DFT results

compound; system; theory; remark; result
clean Si(001)-2×1 with a lateral cell of four dimers; reaction AsH3(g) → AsH2* + H* (dissociative adsorption) at the two atoms of one dimer (bare Si and bare Si), 1.18 nm² supercell; transition-state theory on RPBE//r²SCAN+rVV10; r2SCAN+rVV10 missed its lab check on barriers; "log₁₀ of the first-order rate constant for reaction from the adsorbed state, in s⁻¹, at 800 °C 10.5; log₁₀ of the first-order rate constant for reaction from the adsorbed state, in s⁻¹, at 1000 °C 10.8"
amorphous SiO2 with 4.1 OH per nm²; "reaction O-H* + (O)2GaMe* → (O)3Ga* + CH4 (later ligand exchange; following O-H* + GaMe3 → O-GaMe2* + CH4 and then O-H* + O-GaMe2* → (O)2GaMe* + CH4; the grafted Ga is bonded to two O of the surface), 1.45 nm² cell"; transition-state theory on ωB97M-V//r²SCAN+rVV10; "r2SCAN+rVV10 missed its lab check on barriers; may be largely strain; one patch of a glass that a learned potential made"; "base-10 logarithm of the barrier-crossing rate constant in s⁻¹ at 100 °C -19.7; base-10 logarithm of the barrier-crossing rate constant in s⁻¹ at 200 °C -12.9; base-10 logarithm of the barrier-crossing rate constant in s⁻¹ at 300 °C -8.6; base-10 logarithm of the barrier-crossing rate constant in s⁻¹ at 400 °C -5.5"
hydrogen-terminated Si(001)-2×1 surface; reaction GeH2(g) + H* → GeH3* (insertion in a surface bond) at a surface Ge atom next to Ge, 2.36 nm² supercell; transition-state theory on r²SCAN+rVV10; not checked against measurements; log₁₀ of the first-order rate constant for reaction from the adsorbed state, in s⁻¹, at 400 °C 12.2